DFT results

Formula  Method  Remark  Thermochemical threshold at 0 K [eV]
the gas-phase ion-pair formation e⁻ + Mg(OAc)2 → Mg(OAc)⁺ + OAc⁻ + e⁻  ωB97M-V//ωB97X-D3(BJ)  not checked against measurements  9.07